Computed values

alpha-NbO2 (space group I41/a), F on O's site, on the 16f site with 3 Nb neighbours at a mean 2.08 Å | DD-RSH-CAM (remark: this charge state isn't settled) | distance from the F atom to its nearest neighbour, Nb (charge -1): 2.16 Å | displacement of the F atom from the lattice site (charge -1): 0.08 Å